- La₅Rh₃ (I4̄, tetragonal): r²SCAN net magnetization 0.00 μB per atom
- W₁₅Te₆Se₁₀S₁₄ (P6̄, hexagonal): HSE06+D3 net magnetization 0.00 μB per atom